| Formula | Space group | Method | Highest polar longitudinal frequency [cm-1] |
|---|---|---|---|
| MgCu₂GeTe₄ | I-42m, no. 121 | r²SCAN and r²SCAN+rVV10 | 274 |
| HfInCuS₃ | Cmcm, no. 63 | r²SCAN | 323 |